| crystal | space group | case | method | calculated bandgap [eV] |
|---|---|---|---|---|
| Sr2Au3AlPb4 | P-4m2 | on the lattice of Sr2Au3AlGe4 | WC | 0.00 |
| Zr₄AsSe₅ | C2/m, monoclinic | +2.4% isotropic strain within the (001) plane | r²SCAN | 0.00 |